First-principles data

optB88-vdW//r2SCAN+rVV10 predicts that the reaction O-H* + ZrCl4 → O-ZrCl3* + HCl at a full inhibitor layer of butanethiol (bound by BuSH + OH* → C4H9S* + H2O; 3.3 per nm²) on amorphous HfO2 with 6.7 OH per nm² (1.19 nm² cell) (remark: not checked against measurements; from a constrained structure, not a true saddle; one patch of a glass that a learned potential made) has an energy of the transition state with respect to the separated reactants of -0.77 eV, a transition-state energy relative to the adsorbed state of 0.80 eV and a transition-state energy difference between the inhibited and uninhibited surfaces (inhibited − uninhibited, each at its best site) of 0.71 eV. rev-vdW-DF2//r2SCAN+rVV10 gives the reaction [C6H5O3P]H* + MoCl5 → [C6H5O3P]MoCl4* + HCl at a full inhibitor layer of phenylphosphonic acid (bound by PhPO3H2 → PC6H6O3* + ½ H2; 4.5 per nm²) on bare TiN(100) surface (lateral cell area: 1.78 nm²) (remark: not checked against measurements; from a constrained structure, not a true saddle) an energy of the transition state with respect to the separated reactants of 2.12 eV. optB88-vdW//r2SCAN+rVV10 predicts that the reaction Mo(CO)6 → Mo(CO)5* + CO* on W(110), with half a layer of O in threefold hollows (2×1) (1.13 nm² cell) (remark: r2SCAN+rVV10 missed its lab check on barriers) has an energy of the transition state with respect to the separated reactants of -0.45 eV. rev-vdW-DF2//r2SCAN+rVV10 predicts that the reaction O-H* + RuCpEt(CO)2 → O-Ru(C5H5)(CO)2* + C2H6 (RuCpEt(CO)2 = dicarbonyl(cyclopentadienyl)(ethyl)ruthenium) at a full inhibitor layer of bis(dimethylamino)dimethylsilane (bound by SiMe2(NMe2)2 + H* → SiC4H12N* + C2H7N; 2.1 per nm²), less one molecule per cell, on amorphous SiO2 with 4.1 OH per nm² (1.45 nm² cell) (remark: not checked against measurements; one patch of a glass that a learned potential made; the reference layer relaxed to a lower form; the slab has a lower form) has an energy of the transition state with respect to the separated reactants of 1.22 eV, a transition-state energy relative to the adsorbed state of 1.94 eV, a transition-state energy difference between the inhibited and uninhibited surfaces (inhibited − uninhibited, each at its best site) of 1.08 eV, an adsorbed-product state energy with respect to the isolated reactants of -0.47 eV and a ΔE, separated reactants → separated products of -0.23 eV. r2SCAN+rVV10 gives the reaction [C4H11O3Si]H* + HfCp(NMe2)3 → [C4H11O3Si]Hf(C5H5)(NMe2)2* + HNMe2 (HfCp(NMe2)3 = (cyclopentadienyl)tris(dimethylamido)hafnium) at a full inhibitor layer of butyltrihydroxysilane (bound by Si(nBu)(OH)3 → SiC4H11O3* + ½ H2; 5.4 per nm²), less one molecule per cell, on pristine Cu(111) (lateral cell area: 1.48 nm²) (remark: not checked against measurements; from a constrained structure, not a true saddle; the reference layer relaxed to a lower form) an energy of the transition state with respect to the separated reactants of 2.25 eV and a transition-state energy relative to the adsorbed state of 2.83 eV. r2SCAN+rVV10 predicts that the reaction O-H* + Ru(tmm)(CO)3 → O-Ru(CO)3(tmm·H)* (Ru(tmm)(CO)3 = tricarbonyl(trimethylenemethane)ruthenium) at a full inhibitor layer of aniline (bound by aniline + OH* → C6H6N* + H2O; 2.7 per nm²), less one molecule per cell, on Mo native oxide, modeled as a-MoO3 with 4.1 OH/nm² (lateral cell area: 1.46 nm²) (remark: not checked against measurements; from a constrained structure, not a true saddle; one patch of a glass that a learned potential made) has an energy of the transition state with respect to the separated reactants of 0.14 eV, a transition-state energy relative to the adsorbed state of 1.13 eV and a transition-state energy difference between the inhibited and uninhibited surfaces (inhibited − uninhibited, each at its best site) of 0.09 eV. rev-vdW-DF2//r2SCAN+rVV10 gives the reaction [C6H17N2Si]* + HfCp2Me2 → Me* + [C6H17N2Si]Hf(C5H5)2Me* (HfCp2Me2 = bis(cyclopentadienyl)dimethylhafnium) at a full inhibitor layer of bis(dimethylamino)dimethylsilane (bound by SiMe2(NMe2)2 → SiC6H17N2* + ½ H2; 1.9 per nm²) on bare Ru(0001) (1.57 nm² cell) (remark: not checked against measurements; an unconfirmed saddle) an energy of the transition state with respect to the separated reactants of 1.83 eV and a transition-state energy relative to the adsorbed state of 2.40 eV. r2SCAN+rVV10 predicts that the reaction O-[C6H11]* + HfCl4 → O-HfCl3* + [C6H11]Cl at a full inhibitor layer of 3-hexyne (bound by hexyne + H* → C6H11*; 2.8 per nm²) on w-CoO(0001) with a bridging OH density of 5.7 × 10¹⁴ cm⁻² (Co native oxide model) (lateral cell area: 1.40 nm²) (remark: not checked against measurements; from a constrained structure, not a true saddle) has an energy of the transition state with respect to the separated reactants of 2.41 eV and a transition-state energy relative to the adsorbed state of 2.77 eV.